When a surface Mg atom (bonded to 5 O, and to Cl of the adsorbate; 0.1 Å above the adsorbate-free surface's top heavy atom; one of 4 alike) beside intact adsorbed SiCl4 on bare MgO (100) substrate (coverage 0.71 × 10¹⁴ cm⁻²) is calculated with HSE06 ΔSCF on r2SCAN+rVV10 geometries (remark: its lab check passed, but had no case like this; its calibration, in a metal, may not carry over; a bond of the surface opens), the E$_B$(Mg 2p3/2) (adsorbate-free surface E$_{vac}$ = 0, calibrated to one experimental line) is 54.06 eV.